[HSE06 hybrid DFT] tetragonal La2W4SiGe3C2 (I4mm, No. 107), +0.8% strain applied along the [110] axis: calculated band gap = 0.0 eV
[DFT (PBEsol)] orthorhombic intermetallic Y2Zn4AlGa3 (C222, No. 21): calculated band gap = 0.0 eV
[r2SCAN+SOC] orthorhombic intermetallic Ir2Ru (Immm, No. 71): calculated band gap = 0.0 eV
[HSE06+D3(BJ)] monoclinic LaSe2Cl2 (C2/m, No. 12): calculated band gap = 0.9 eV
[LC-ωPBE] trigonal TiGe3C4 (P3m1, No. 156): calculated band gap = 5.8 eV
[r2SCAN+rVV10] rhombohedral Ti2PdTe3Se3 (R3, No. 146), in the PdPt2Te3Se3 lattice: calculated band gap = 0.0 eV
[vdW-DF-C09] rhombohedral LaNiAl4Ge2 (lanthanum nickel aluminum germanide) (R-3m, No. 166), +2% equibiaxial strain in (0001), other strain components zero: calculated band gap = 0.0 eV
[HSE06 hybrid DFT] hexagonal Ni6Ge2Si (P-62m, No. 189), (0001) biaxial strain, ε = -2%: calculated band gap = 0.0 eV
[HSE06 hybrid DFT] monoclinic Ra2YBiO6 (radium yttrium bismuth oxide) (C2/m, No. 12): calculated band gap = 3.6 eV
[HSEsol] monoclinic intermetallic TaNb2W3 (P2/m, No. 10): calculated band gap = 0.0 eV
[HSE06 hybrid DFT] rhombohedral Ba3Mg3SbAs2H3 (R3, No. 146): calculated band gap = 2.4 eV
[HSE06 hybrid DFT] cubic LiNbOsSi (lithium niobium osmium silicide) (F-43m, No. 216): calculated band gap = 0.7 eV
[HSE06 hybrid DFT] trigonal LuAl2Si2 (lutetium aluminum silicide) (P-3m1, No. 164), (0001) biaxial strain, ε = -0.8%: calculated band gap = 0.0 eV
[HSE12] tetragonal intermetallic ScPt2Ga (P4/mmm, No. 123): calculated band gap = 0.0 eV
[HSE06 hybrid DFT] orthorhombic intermetallic Ag2CuMg (Pmm2, No. 25): calculated band gap = 0.0 eV
[SOGGA] trigonal SnTaAsO6 (P312, No. 149): calculated band gap = 1.5 eV